When triclinic ScGaGeSiO<sub>7</sub> (P1) is calculated with SevenNet-l3i5 (machine-learned potential) (remark: doubtful: the cell and its end members may not have kept one structure), the excess enthalpy over a mechanical mixture of Cm Sc<sub>2</sub>GeSiO<sub>7</sub> and Cm Ga<sub>2</sub>GeSiO<sub>7</sub> is 9.119 meV/atom.